| compound | space group | case | theory | density of states within about 0.2 eV of the Fermi level [states/eV per atom] |
|---|---|---|---|---|
| rock-salt TiN | Fm-3m | (001) surface, 10.5 Å film | WC | 0.414 |